Calculated properties

Task: estimate the DFT (r2SCAN) result for MoAu4 (R-3m) (remark: without LO-TO splitting).
Answer: maximum zone-center phonon frequency (no LO-TO splitting) 195 cm-1

Q: What does MACE-MPA-0 (machine-learned potential) give for α-TiCr<sub>2</sub> (+1.5% biaxial strain in the (001) plane) (remark: without LO-TO splitting)?
A: The maximum zone-center phonon frequency (no LO-TO splitting) is 360 cm-1.

Q: What does DFT (r2SCAN) give for Ba2Rh2Si3Ge3 (C2) (-1.5% uniaxial strain along [001]) (remark: without LO-TO splitting)?
A: The maximum zone-center phonon frequency (no LO-TO splitting) is 337 cm-1.

Q: What does DFT (PBEsol) give for MgCdSnS<sub>3</sub> (P3m1) (+0.5% biaxial strain in the (11-20) plane) (remark: without LO-TO splitting)?
A: The maximum zone-center phonon frequency (no LO-TO splitting) is 288 cm-1.